Computed values

According to r²SCAN+rVV10, initially bare TiN(100) with 2.8 × 10¹⁴ N cm⁻² replaced by O (0.71 nm² cell) (remark: from a provisional projection) has an arithmetic mean of the O-Ti ICOHP over added O atoms bonded to 5 Ti of -2.35 eV and a mean O-Ti bond order (ICOBI) for added O bonded to 5 Ti of 0.32.